Calculated properties

Q: What does LDA give for a sheet of WSeTe (P63mc) (2 layers) (remark: doubtful)?
A: The hole mass (harmonic mean over directions) is 0.545 m_e.

Task: estimate the PBEsol+D3(BJ) result for monoclinic Cs₆KRbBr₄I₄ (C2/m, No. 12).
Answer: hole mass (harmonic mean over directions) 1.681 m_e and energy of mixing from Cs3RbBr2I2 and Cs3KBr2I2 in the R-3m structure 0.376 meV/atom

Task: estimate the GGA-PBEsol result for rhombohedral Lu₂ScAlO₆ (R3, No. 146).
Answer: hole mass (harmonic mean over directions) 1.804 m_e, shear modulus (Hill average) 81.76 GPa, Young's modulus (Hill average) 212.8 GPa, elastic constant C11 323.0 GPa, elastic constant C12 155.2 GPa and elastic constant C13 115.0 GPa

Q: What does LAK give for a sheet of BiSbSe₃?
A: The hole mass (harmonic mean over directions) is 1.174 m_e.